DFT results

clean Si0.5Ge0.5(001)-2×1, strained to the lattice of Si (−2.0%), reaction AsH3(g) → AsH2* + H* (dissociative adsorption) at the two atoms of one dimer (bare Ge and bare Ge), 2.36 nm² cell by transition-state theory on HSE06-D3(BJ)//r2SCAN+rVV10 (remark: r2SCAN+rVV10 missed its lab check on barriers; one random arrangement of the alloy) => base-10 logarithm of the rate constant (s⁻¹) at 800 °C, with the adsorbed state as the initial state 8.5, base-10 logarithm of the rate constant (s⁻¹) at 1000 °C, with the adsorbed state as the initial state 9.2
otherwise bare Si(001)-(2×1), reaction SiH2Cl* → SiHCl* + H* (decomposition of an adsorbed fragment; the group's H moves to a surface Si atom that is three or more bonds from its site, and its Si atom bonds to a surface Si atom that is two bonds from its site) at the two atoms of one dimer (Si-SiH2Cl and Si-Cl), A = 2.36 nm² per surface cell by transition-state theory on rev-vdW-DF2//r2SCAN+rVV10 (remark: r2SCAN+rVV10 missed its lab check on barriers; a bare dimer is flat rather than buckled in some state; a spin crossing wasn't calculated) => decadic logarithm of the kinetic constant for passing over the barrier, k in s⁻¹, at 400 °C 5.6, decadic logarithm of the kinetic constant for passing over the barrier, k in s⁻¹, at 600 °C 7.3, decadic logarithm of the kinetic constant for passing over the barrier, k in s⁻¹, at 800 °C 8.3, decadic logarithm of the kinetic constant for passing over the barrier, k in s⁻¹, at 1000 °C 9.1
a-SiO$_2$ slab with a surface OH concentration of 4.1 per nm², reaction O-H* + AlMe3 → O-AlMe2* + CH4 (first ligand exchange), in-plane supercell area of 1.45 nm² by transition-state theory on RPBE//r2SCAN+rVV10 (remark: r2SCAN+rVV10 missed its lab check on barriers; one patch of a glass that a learned potential made) => log_10 k(100 °C) for barrier crossing by the adsorbed reactant (k in s⁻¹) 9.2, log_10 k(200 °C) for barrier crossing by the adsorbed reactant (k in s⁻¹) 10.0, log_10 k(300 °C) for barrier crossing by the adsorbed reactant (k in s⁻¹) 10.5